Compound & Symmetry & System & Functional & Remark & Result \\
\hline
c-In$_2$O$_3$ & - & interstitial fluorine atom, in its lowest form at each charge & DD-r2SCAN & not checked against measurements & V$_{rel}$ (q = 0) 7.9 Å^3 \\
ferroelectric orthorhombic HfO$_2$ & - & titanium-oxygen pair ($\mathrm{Ti_{Hf}}$–$\mathrm{O_{i}}$), in its lowest form at each charge & HSE06 & not checked against measurements & defect relaxation volume in charge state +2 at E$_F$ = E$_{VBM}$ 3.0 Å^3; Ω$_{rel}$ for q = +2 with E$_F$ at the conduction-band minimum 5.8 Å^3; formation energy shift per percent of tensile biaxial (001) strain, q = +2, at E$_F$ = E$_V$ -61 meV/%; formation energy change per unit tensile strain under [100] uniaxial stress, q = +2, E$_F$ at the valence band maximum -65 meV/% \\
GaN & - & gallium-site copper, in its lowest form at each charge & r²SCAN & not checked against measurements & defect relaxation volume in charge state +1 at E$_F$ = E$_{VBM}$ 0.3 Å^3; Ω$_{rel}$ for q = +1 with E$_F$ at the conduction-band minimum 6.0 Å^3; formation energy shift per percent of tensile biaxial (001) strain, q = +1, at E$_F$ = E$_V$ -30 meV/%; formation energy change per unit tensile strain under [100] uniaxial stress, q = +1, E$_F$ at the valence band maximum -10 meV/% \\
RhSi & Pnma, no. 62 & silicon-site nickel & r²SCAN & it's magnetic in only some functionals & ΔV$_{rel}$, 192-site supercell 0.1 Å^3; shortest defect–Si distance 2.49 Å; Ni defect-atom offset from the site center, Δr 0.09 Å; QTAIM charge of the Ni defect atom 0.18 e; on-site magnetic moment of the Ni point defect, component along the net moment of the supercell 1.08 Bohr magnetons \\
Zr2Si & I4/mcm & interstitial C & r²SCAN & - & ΔV$_{rel}$, 192-site supercell 10.6 Å^3; shortest defect–Zr distance 2.11 Å \\
Ag & - & substitutional iron atom & GGA-PBEsol & this method missed its lab check & relaxation volume ΔV$_{rel}$ -3.8 Å^3; strain derivative of the formation energy under tensile biaxial strain in the (111) plane 32 meV/%; strain derivative of the defect formation energy under uniaxial tension along [100] 4 meV/% \\
InGaZnO4 & P2/m & Hg on Ga's site, with its cations ordered, in its lowest form at each charge & DD-r2SCAN & not checked against measurements & defect relaxation volume in charge state -1 at E$_F$ = E$_{VBM}$ 12.4 Å^3; Ω$_{rel}$ for q = -1 with E$_F$ at the conduction-band minimum 8.7 Å^3; formation energy shift per percent of tensile biaxial (001) strain, q = -1, at E$_F$ = E$_V$ -164 meV/%; formation energy change per unit tensile strain under [100] uniaxial stress, q = -1, E$_F$ at the valence band maximum -23 meV/% \\
MnP-type NiSi & Pnma & S on Ni's site & r²SCAN & not checked against measurements & relaxation volume ΔV$_{rel}$ 11.5 Å^3; strain derivative of the formation energy under tensile biaxial strain in the (001) plane -127 meV/%; strain derivative of the defect formation energy under uniaxial tension along [100] -12 meV/% \\
HfZrO4 & Pc & F on O's site next to N on O's site, an ordered alloy, in its lowest form at each charge & DD-r2SCAN & not checked against measurements & defect relaxation volume in charge state +2 at E$_F$ = E$_{VBM}$ 5.4 Å^3; Ω$_{rel}$ for q = +2 with E$_F$ at the conduction-band minimum 9.7 Å^3; formation energy shift per percent of tensile biaxial (001) strain, q = +2, at E$_F$ = E$_V$ -71 meV/%; formation energy change per unit tensile strain under [100] uniaxial stress, q = +2, E$_F$ at the valence band maximum -5 meV/% \\
β-Ga2O3 & C2/m & interstitial N, in the lowest form on its migration path & HSE06 & a rival form or path lies close; not checked against measurements & defect relaxation volume in charge state +3 at E$_F$ = E$_{VBM}$ 11.2 Å^3; Ω$_{rel}$ for q = +3 with E$_F$ at the conduction-band minimum 33.4 Å^3 \\
Mo & - & substitutional manganese atom & GGA-PBEsol & this method missed its lab check & relaxation volume ΔV$_{rel}$ -3.4 Å^3; strain derivative of the formation energy under tensile biaxial strain in the (110) plane 64 meV/%; strain derivative of the defect formation energy under uniaxial tension along [100] 29 meV/% \\
beta-Si$_3$N$_4$ & P6$_3$/m, no. 176 & interstitial rhodium atom, in its lowest form at each charge & r²SCAN & not checked against measurements & defect relaxation volume in charge state -1 at E$_F$ = E$_{VBM}$ 2.9 Å^3; Ω$_{rel}$ for q = -1 with E$_F$ at the conduction-band minimum 0.6 Å^3; formation energy shift per percent of tensile biaxial (001) strain, q = -1, at E$_F$ = E$_V$ 40 meV/%; strain derivative of the defect formation energy for uniaxial stress along [100] (tensile strain positive), charge state -1, E$_F$ at the VBM, minimum over defect orientations 0 meV/%; maximum strain derivative of the defect formation energy over orientations, uniaxial tension along [100], charge state -1, Fermi level at the VBM 25 meV/% \\
InP & F$\bar{4}$3m, no. 216 & Sc replacing In at the coherent twin interface with (111) twin plane, a rotation twin, charge 0 & r2SCAN (VASP) & - & relaxation volume far from the fault 0.0 Å^3 \\
hexagonal La$_2$O$_3$ & - & lanthanum-site nickel, in its lowest form at each charge & r²SCAN & not checked against measurements & V$_{rel}$ (q = 0) -3.9 Å^3 \\
RuSi & Pm$\bar{3}$m, no. 221 & interstitial carbon atom, most stable site, C next to 2 Si and 4 Ru & r²SCAN & rough, from a coarse k-mesh & relaxation volume ΔV$_{rel}$ 11.0 Å^3 \\
alpha-Al2O3 & R-3c & Mg on Al's site next to a vacancy of O, in its lowest form at each charge & r²SCAN & not checked against measurements & V$_{rel}$ (q = 0) 3.4 Å^3 \\